Calculated properties

We ran DFT-r2SCAN on Y3IrO7 (space group C2221) (remark: not the ground state; doubtful: it includes the strain energy of another functional's geometry) and found that its E_form is -2.98 eV/atom.

We ran rev-vdW-DF2 on a 2D form of rhombohedral InO₃Sb (space group R3̄) (1 layer thick) and found that its E_form is -1.52 eV/atom.

When monoclinic InN₄Sc₂Y (space group C2/m) is calculated with DFT (LDA), the E_form is -1.70 eV/atom.

When YbAgGe (space group P-62m) is calculated with MACE-MPA-0 (machine-learned potential), the E_form is -0.51 eV/atom.

We ran DFT-PBEsol on monoclinic Cd₄HgS₆Zn (space group Cm) and found that its E_form is -0.57 eV/atom.

We ran SevenNet-0 (machine-learned potential) on hexagonal LiO₂Ta (space group P6₃/mmc) and found that its E_form is -2.33 eV/atom.

When tetragonal Ni₅Sc₄Zr (space group P4/mmm) is calculated with PET-OMat-S (machine-learned potential), the E_form is -0.47 eV/atom.

We ran DFT-HSE06 on tetragonal Sc₃Se (space group I4̄) (remark: doubtful: it includes the strain energy of another functional's geometry) and found that its E_form is -0.81 eV/atom.